According to r²SCAN+rVV10, Ca3AlSb3 (Pnma) has a net spin moment of 0.00 μB/atom.
According to r²SCAN+U, Fe$_4$O$_3$F$_5$ (Cmcm) has a net spin moment of 0.08 μB/atom.
According to r2SCAN, AuPb$_3$ (I$\bar{4}$2m) has a net spin moment of 0.00 μB/atom.
At the r2SCAN level, strontium zinc oxysulfide (SrZnOS) (P6$_3$mc) shows a net spin moment of 0.00 μB/atom.
According to r²SCAN0, Y$_7$ScO$_{12}$ (C2/c) has a net spin moment of 0.00 μB/atom.
According to r2SCAN, thallium(III) selenide (Tl$_2$Se$_3$) (C2/c) has a net spin moment of 0.00 μB/atom.
According to r2SCAN, YBi$_3$O$_6$ (R$\bar{3}$) has a net spin moment of 0.00 μB/atom.
According to PBEsol, Ba$_4$Nb$_2$O$_9$ (P$\bar{6}$2m) has a net spin moment of 0.00 μB/atom.
According to r²SCAN+rVV10, Ca$_3$SbBO$_3$ (P6$_3$/mmc) has a net spin moment of 0.00 μB/atom.
According to r²SCAN+U, VB$_2$O$_4$ (P2$_1$/c) has a net spin moment of 0.00 μB/atom.
According to HSE06, Ti$_2$SnO$_6$ (P$\bar{3}$1m) has a net spin moment of 0.00 μB/atom.
At the r²SCAN+U level, CaCr2O(PO4)2 (Pnma) (remark: the magnetic order is undecided) shows a net spin moment of 0.43 μB/atom.